According to SOGGA, SnNS3 [R-3, No. 148] has a calculated bandgap energy of 0.0 eV.